DFT results

We ran ωB97X-D3(BJ) on the gas-phase formation of Si(CH3)3(OCH3) and HCl from SiCl(CH3)3 and CH3OH by protonolysis and found that its Si-O bond length in the first product (bond formed by the reaction) is 1.66 Å, its Mayer bond order of the new Si-O bond in the first product is 1.12, its q_Hirshfeld(Si) in product 1 is 0.43 e, its r(H–Cl) for the bond formed in the second product is 1.28 Å and its MBO(H–Cl) for the new bond in the second product is 0.99.
When a loss peak (mostly the scissor of NH2 bonded to Si) in the infrared difference spectrum (after less before, reacting groups only, field normal to the surface, 20 cm-1 line width) of the step N-H* + SiMe3Cl → N-SiMe2Cl* + CH4 on β-Si3N4(0001) with 6.0 NH2/nm² and 6.0 NH/nm² (1.5 nm² cell) is calculated with r2SCAN+rVV10 (remark: such values missed their lab check in r2SCAN+rVV10; the product may have lower forms), the harmonic vibrational frequency is 1528 cm⁻¹.
We ran r2SCAN+rVV10 on rescaled rev-vdW-DF2 geometries on Al in place of one Ir atom 4.4 Å below the Ir(111) surface (remark: the same calculation in rev-vdW-DF2 missed its lab check on pure metals) and found that its E_sub (Al replacing Ir, solid Al and Ir as references) is -1.45 eV.
We ran transition-state theory on rev-vdW-DF2//r2SCAN+rVV10 on (cyclopentadienyl)tris(dimethylamido)hafnium adsorbed on Si(100)-(2×1) with H-Si-Si-H surface dimers (one H per dimer atom) (1.18 nm² cell) (remark: not checked against measurements) and found that its log10 of the molecular desorption rate constant in s⁻¹ at 150 °C is 12.6.
We ran ωB97M-V//PBE0-D3(BJ) on the gas-phase reaction Rh(allyl)(cod) + NH3 → Rh(NH2)(cod) + propene (cod: 1,5-cyclooctadiene) (remark: not checked against measurements) and found that its reaction enthalpy at 298 K is 109.7 kJ/mol, its ΔG_r at 298 K and 1 bar is 97 kJ/mol, its ΔG_r at 500 K and 1 bar is 89 kJ/mol and its ΔG_r at 700 K and 1 bar is 80 kJ/mol.
When Rh(Hf) in baddeleyite-type HfO2 (net spin 2 μB at charge +1 and 1 μB at charge 0) is calculated with r2SCAN (remark: the spin is unsure; such values missed their lab check), the FWHM at 0 K of the luminescence from electron capture by a centre of charge +1 is 0.44 eV.
We ran LC-ωPBE-D3(BJ)/SMD//B3LYP-D4 on the aqueous cleavage of the Ge-S bond of Ge(OH)3-SGeH3 (a cluster model of sulfur-passivated germanium) by OH⁻ (3 further explicit waters, etchant at 1 mol/L, associative path) (remark: this method missed its lab check) and found that its ΔG‡ at 25 °C (maximum rise in G from the reactants or any prior minimum) is 46.6 kJ/mol and its log10 k (Eyring, per bond, k in s⁻¹, 25 °C, 1 M etchant) is 4.6.
When a freestanding corundum-type Al2O3 (α phase, R-3c) nanosheet with (01-12) faces and a thickness of 8 cation layers (indexed on a 4.8 × 4.8 × 13.0 Å cell, with 2 H2O taken up on each face per 24 Å² cell) is calculated with r2SCAN+rVV10 (remark: not checked against measurements), the cation interlayer relaxation Δd_1,2 vs. bulk (counted from the surface inward, top and bottom averaged) is 3.8 %, the cation interlayer relaxation Δd_2,3 vs. bulk (counted from the surface inward, top and bottom averaged) is -0.5 %, the cation interlayer relaxation Δd_3,4 vs. bulk (counted from the surface inward, top and bottom averaged) is 0.3 % and the cation interlayer relaxation Δd_4,5 vs. bulk (counted from the surface inward, top and bottom averaged) is -0.1 %.
When gas-phase negative ion formation via e⁻ + RuO2I → RuO2⁻ + I is calculated with CCSD(T)//ωB97X-D3(BJ) (remark: not checked against measurements; some of this molecule's thresholds have a large triples correction), the 0 K thermochemical limit for the reaction is 0.01 eV.
We ran transition-state theory on rev-vdW-DF2//r2SCAN+rVV10 on the reaction CHO2* → CHO* + O* at a full inhibitor layer of HCOOH (bound by HCOOH → CHO2* + ½ H2; 7.6 per nm²) on clean Ru(0001) surface (1.57 nm² cell) (remark: r2SCAN+rVV10 missed its lab check on layers' densities and losses; a higher saddle may lie on the way; with estimated vibrations) and found that its log10 of the first-order rate constant of the forward reaction in s⁻¹ at 250 °C is -4.5.
When Cu(Co) in CoSi2 (cobalt silicide) [Fm-3m] (rich limits set by the pure elements or spontaneous vacancies, ignoring other compounds) is calculated with RPBE on r2SCAN geometries (remark: not checked against measurements), the heat of solution of bulk copper at the Co-rich limit is 1.27 eV and the heat of solution of bulk copper at the Si-rich limit is 0.03 eV.
We ran r2SCAN on an O atom (bonded to 3 Ga at 1.84 to 1.98 Å) in amorphous In-Ga oxide (In:Ga = 1:2) (defect-free, quenched sample 1) (remark: such values missed their lab check; a learned potential made the glass) and found that its ¹⁷O quadrupolar coupling constant C_Q is 3.96 MHz and its asymmetry parameter η of the electric field gradient tensor is 0.80.
We ran HSE06 on r2SCAN geometries on an H atom (neighbours Ga at 1.88 Å (which has 3 O), In at 2.38 Å (5 O); nearest O at 2.54 and 2.55 Å; H at 0.936 Å) at an O vacancy holding two H (charge +1; as H2; the missing O was bonded to 1 In and 2 Ga; nearest metals Ga at 1.9 Å, Ga at 2.2 Å, In at 2.4 Å, Ga at 3.3 Å and Ga at 3.6 Å) in a-InGaO (In:Ga = 1:5) (remark: not checked against measurements; a learned potential made the glass; this form is never the stable one in HSE06) and found that its isotropic hyperfine coupling a_iso(¹H) is 277 MHz, its ¹H hyperfine coupling tensor principal component (smallest in magnitude) is 267 MHz, its middle eigenvalue of the ¹H hyperfine matrix (ordered by magnitude) is 271 MHz and its ¹H A-tensor principal value (largest by absolute value) is 292 MHz.
We ran HSE06-D3(BJ)//r2SCAN+rVV10 on the etch step *TiF2 + *O + HF(g) + HF(g) → *TiF2-F + *O-H + HF(g) (HF splitting its H-F bond over TiF2 and O, with a second HF as the proton's relay) on fluorinated rutile TiO2(110) (5.2 terminal F/nm², 5.2 bridging F/nm²) (at a site where one Ti atom starts bonded to O at 1.86, O at 1.90, O at 1.90, O at 2.02, F at 1.97, F at 1.97 Å, 1.15 nm² cell) (remark: not checked against measurements; other bonds change too; sensitive to the slab's thickness; the surface is metastable, as it has a lower form) and found that its E_rxn at the best site found, isolated reactants to isolated products is -0.82 eV.
When the gas-phase dissociative electron attachment e⁻ + SiMe(OH) → SiMe + OH⁻ is calculated with r2SCAN-D4//ωB97X-D3(BJ) (remark: not checked against measurements), the 0 K thermochemical limit for the reaction is 3.47 eV.
When one Pt atom on free-standing pristine monolayer 1T-HfS2 (where it lands, in a periodic sheet of 48 atoms) is calculated with HSE06+rVV10 on r2SCAN+rVV10 geometries, the HOMO level, with the atom-side vacuum level as zero is -6.61 eV and the E_LUMO − E_vac (atom side) is -4.85 eV.
We ran HSE06 on S(O) in ferroelectric LiNbO3 [R3c] (remark: this charge state isn't settled) and found that its nearest-neighbor S-Li distance (charge state -1) is 2.20 Å and its displacement of S from the lattice site in charge state -1 is 0.40 Å.
When an ordered monolayer of the phosphonic acid C11H23O3P (R-PO(OH)2 → RPO3H* + H*, R = undec-10-enyl, H* on a surface anion) on bare Cu2O(111) (3.23 molecules per nm², 1 per cell) is calculated with optB88-vdW on rev-vdW-DF2 geometries (remark: this kind of calculation missed its lab check; such changes were mostly too negative; a non-stoichiometric surface may be more stable; includes a rearrangement of the surface), the ΔWF upon coating (vacuum-level offset, band bending not included) is -0.69 eV.
When In(C) in 4H-SiC [P63mc] (on the 2b site with 4 Si neighbours at a mean 1.88 Å, with the pure elements as reservoirs) is calculated with HSE06 (remark: not checked against measurements), the formation energy (E_F = E_g/2) is 9.79 eV, the q minimizing the formation energy E_f(q) at E_F = E_g/2 above the VBM is 1 e, the charge-state +4 formation energy (E_F at the VB maximum) is 6.58 eV, the charge-state +3 formation energy (E_F at the VB maximum) is 6.78 eV, the charge-state +2 formation energy (E_F at the VB maximum) is 7.22 eV and the charge-state +1 formation energy (E_F at the VB maximum) is 8.23 eV.
When a Zn atom (neighbours O at 1.96, 2.04, 2.07, 2.07 and 2.39 Å; nearest metal In at 2.97 Å; 2.18 Å from the defect) at interstitial H (charge +1; as a hydroxyl; nearest metals Zn at 2.2 Å, In at 2.5 Å, In at 2.6 Å, In at 2.7 Å and In at 2.9 Å) in amorphous In-Ga-Zn oxide (In:Ga:Zn = 10:1:1) is calculated with HSE06 ΔSCF on r2SCAN geometries (remark: not checked against measurements; a learned potential made the glass; without the cell's charged background, about 0.2 eV higher per unit of positive charge), the XPS chemical shift ΔE_b of the Zn 2p level relative to its mean in the defect-free film is 0.14 eV.
When a short-circuited Ir(001)/KNbO3(001)/Ir(001) capacitor with a tetragonal P4mm film (17 cation planes thick, ending in KO, fcc Ir strained to fit the film, abrupt single-domain model) is calculated with r2SCAN+rVV10 (remark: this method missed its lab check; carriers spilled into the film in r2SCAN+rVV10, so barriers and fields reflect a pinned band edge, not the interface; includes any change in the interface's bonding), the electron barrier with polarization pointing away from the electrode minus that with it pointing toward the electrode is 0.56 eV, the switching-induced shift of the electron injection barrier, extrapolated to a thick film (P away from minus toward the electrode) is 0.67 eV and the λ_eff is 0.079 Å.
When LaPd2Si2 [I4/mmm] is calculated with RPBE + Boltzmann transport (remark: the same calculation in r2SCAN missed its lab check), the EMFP at 295 K, ∥ a (ρλ product / phonon-limited resistivity) is 5.86 nm, the electron mean free path λ along c at 295 K, from the ρλ product and the phonon-limited resistivity is 7.77 nm, the current-weighted average electronic mean free path in the a direction at 295 K is 6.87 nm and the current-weighted electron MFP along c at 295 K is 8.40 nm.
When a 4-layer stack of H-MoTe2 in AbA BaB AbA BaB stacking (sites lettered from the bottom, anions in capitals) is calculated with r2SCAN+rVV10, the in-plane lattice parameter a constrained to the monolayer value is 3.536 Å.
When Rh [Fm-3m] is calculated with PBEsol on rescaled r2SCAN geometries (remark: not checked against measurements), the ballistic conductance per cross-sectional area of the bulk crystal for [1-10] transport at 300 K is 2.33 ×10¹⁵ S/m².
We ran r2SCAN+rVV10 on the reaction MoCl5 → MoCl5* (between the inhibitors) at a full inhibitor layer of aniline (bound by aniline + OH* → C6H6N* + H2O; 3.6 per nm²) on wurtzite CoO(0001) with 5.7 bridging OH per nm² (a model of native cobalt oxide) (1.40 nm² cell) (remark: not checked against measurements) and found that its E(adsorbed products) − E(separated reactants) is -2.76 eV.
We ran r2SCAN on Cu [Fm-3m] (under a constant hydrostatic pressure of 8 GPa, in tension along [100], other stresses relaxed, stress and strain counted from the hydrostatic state) and found that its minimum eigenvalue of the acoustic tensor at 7.5% tensile strain is 4.2 GPa.
We ran PBEsol on the RP-type layered perovskite Sr3Ti2O7 ((001) film at +0.5% biaxial strain, space group I4/mmm, the ideal Ruddlesden-Popper cell's axes a ≤ b, single domain at 0 K and fixed strain) (remark: the same calculation in r2SCAN+rVV10 missed its lab check) and found that its lowest principal static dielectric constant is 28.2, its intermediate principal component of the diagonalized static dielectric tensor is 412 and its maximum static dielectric eigenvalue ε_max is 459.
When the aqueous cleavage of the B-O bond of [B(OH)F2-OSiH3]⁻ (a cluster model of borosilicate glass) by HF with H3O⁺ (3 further explicit waters, etchant at 1 mol/L, its parts already together, dissociative path) is calculated with LC-ωPBE-D3(BJ)/SMD//B3LYP-D4 (remark: this method missed its lab check; the change with temperature is unreliable), the log10 k (Eyring, per bond, k in s⁻¹, 80 °C, 1 M preassociated etchant) is 3.9.
We ran r2SCAN-D4//ωB97X-D3(BJ) on dissociative electron ionisation of an isolated Co(NH2)2 molecule into Co(NH2)⁺, neutral NH2 and 2 outgoing electrons (remark: not checked against measurements) and found that its 0 K thermochemical limit for the reaction is 10.71 eV.
We ran r2SCAN on Pt(i) in alpha-quartz SiO2 [P3221] (in the lowest form on its migration path) (remark: a rival form or path lies close; not checked against measurements) and found that its lowest principal elastic dipole moment at charge 0 (positive sign: defect expands the lattice) is 2.2 eV, its intermediate principal elastic dipole component, charge 0 (sign convention: positive = expansive) is 3.1 eV and its largest principal value of the elastic dipole tensor in charge state 0 (positive for lattice expansion) is 12.1 eV.
When the mean line of the regular O atoms inside the β-Ga2O3 in a stack of amorphous SiO2 on β-Ga2O3(-201) is calculated with r2SCAN ΔSCF on HSE06 geometries (remark: one small model of the interface), the core-level O 1s binding energy (from the valence band maximum of β-Ga2O3, calibrated to one measured line) is 528.67 eV.
We ran PBEsol + transition-state theory with r2SCAN vibrations on complex of one Ti atom on an Al site and one Al vacancy in intermetallic Al3Ti [I4/mmm] (D022 structure) (remark: the same calculation in r2SCAN missed its lab check on diffusion in compounds; its lowest form is Ti vacancy plus 2 × Ti on Al's site) and found that its log10 of the defect diffusion coefficient along the c axis in cm²/s at 300 °C is -17.7.